DFT results

rev-vdW-DF2 gives Si-terminated CoSi2(111) with 9.9 Cl per nm² preadsorbed plus a further adsorbed Cl atom (A = 1.12 nm²) (remark: this method missed its lab check on clean surfaces; the surface itself rearranges; the layer rearranges into a lower form than its reference; the layer has a lower arrangement that the search missed; may include a further rebuilding of the surface) an adsorption energy ΔE_ads (exothermic negative) of -2.54 eV. RPBE ΔSCF on r²SCAN+rVV10 geometries gives a C atom (in a molecule with no bond to the surface; bonded to H and 2 C; one of 6 alike) of intact adsorbed benzene on bare Cu(111) slab (adsorption density 1.14 nm⁻²) (remark: not checked against measurements; a charge-transfer final state, so the main line may lie higher) a core-level C 1s binding-energy shift (relative to C bonded to H and 2 C in gaseous C6H6, after adding the adsorbate-free surface's work function) of -1.22 eV. DFT-HSE06 predicts that K on the Al site (K_Al) in Al4Sb3As (P-43m, no. 215) (ordered alloy) (remark: a further charge may be stable) has a highest stable charge state of 1 e and a lower end of the stable charge-state range of -2 e. r²SCAN-D4/SMD//B3LYP-D4 predicts that the aqueous reaction Si(OH)2(NHSiH3)(OP(O)(OH)2) + H2O2 → SiH3(NH2) + Si(OH)2(OOH)(OP(O)(OH)2) (1 mol dm⁻³ in pure water, undissociated forms, no explicit solvent) (remark: checked against only a few measurements) has a reaction free energy at 25 °C of -17.7 kJ/mol. HSE06 ΔSCF on r²SCAN geometries gives a Ga atom (with a share of the trapped electrons; neighbours O at 1.87, 1.90 and 1.94 Å; nearest metal Ga at 2.44 Å; 1.76 Å from the defect) at an O vacancy (charge 0; the missing O was bonded to 1 In and 2 Ga; nearest metals Ga at 1.7 Å, Ga at 1.8 Å, In at 2.6 Å, In at 3.2 Å and Zn at 3.5 Å) in amorphous In-Ga-Zn oxide (In:Ga:Zn = 2:3:1) (remark: not checked against measurements; a learned potential made the glass) a gallium 2p core-level binding energy minus its mean value in the film without defects of -0.46 eV. BEEF-vdW on rev-vdW-DF2 geometries predicts that an ordered monolayer of the phosphonic acid C6H2F5O3P (R-PO(OH)2 → RPO3H* + ½ H2, R = pentafluorophenyl) on bare RuAl(110) (remark: not checked against measurements; r2SCAN+rVV10's magnetism here may be an artefact; a small difference, which magnifies errors) has a reaction energy per additional molecule as coverage goes from 2.66 to 3.19 nm⁻² (negative if favourable) of -2.7 eV and a reaction energy per additional molecule as coverage goes from 3.19 to 3.99 nm⁻² (negative if favourable) of -2.1 eV. ωB97X-D3(BJ) gives gaseous W(CO)5(PMe3)⁺ (doublet, cation of: pentacarbonyl(trimethylphosphine)tungsten) a zero-point energy EZP of 4.263 eV. harmonic transition-state theory on optB88-vdW//rev-vdW-DF2 predicts that CCHCHCHO* + O* → CCHCHCO* + OH* on Pt(111) (remark: the same calculation in rev-vdW-DF2 missed its lab check on barriers) has a log10 of the forward rate constant in s⁻¹ at 200 °C, per site at unit coverages of 1.9, a log10 of the forward rate constant in s⁻¹ at 300 °C, per site at unit coverages of 3.8, a log10 of the forward rate constant in s⁻¹ at 400 °C, per site at unit coverages of 5.2 and a log10 kb (s⁻¹ per site, unit coverages) at 300 °C of -1.8. HSE06-D3//r²SCAN+rVV10 predicts that NO(ads) on bare β-phase Si3N4(0001) (molecular adsorbate, areal density 0.67 nm⁻²) (remark: not checked against measurements; the surface is metastable, as it has a lower form) has an adsorbate binding energy Eb (more negative = stronger binding) of -2.02 eV. r²SCAN on HSE06 geometries predicts that a Mg–C defect pair (Mg_Hf–C_O) in monoclinic HfO2 (P2_1/c, no. 14) (charge -1, spin 1/2, on the O site with 3 Hf at a mean 2.08 Å, about C1 symmetry, nucleus: Hf with 6 O at 2.08 to 2.31 Å and 1 C at 2.21 Å, 2.21 Å from the atom with the most spin) (remark: this charge is never the stable one) has a spin density integrated over the atom's Voronoi cell of 0.013 electrons. DD-PBE0 predicts that F on O's site in amorphous In-Ga-Zn oxide (In:Ga:Zn = 1:4:1) (at an O site originally bonded to Ga at 1.85 Å, Ga at 1.90 Å, Ga at 2.13 Å, Zn at 2.20 Å) (remark: a learned potential made the glass; not checked against measurements; one site in one model) has a Fermi level, counted upwards from the conduction band minimum, at which the ion takes two electrons and parts into a neutral O vacancy and a distant ion (charge +1) of 0.02 eV. DD-PBE0 on HSE06 geometries gives a Si–F defect pair (Si_Hf–F_O) in HfZrO4 (hafnium zirconium oxide) (Pc, no. 7) (polar orthorhombic phase, Hf and Zr in alternate (001) planes, charge 0, spin 1/2, on the O site with 2 Hf and 1 Zr at a mean 2.11 Å, about C1 symmetry, nucleus: Zr with 7 O at 2.10 to 2.29 Å, 3.3 Å from the atom with the most spin) (remark: this charge is never the stable one) a ⁹¹Zr quadrupole coupling constant CQ of 18.7 MHz and a spin density integrated over the atom's Voronoi cell of 0.008 electrons.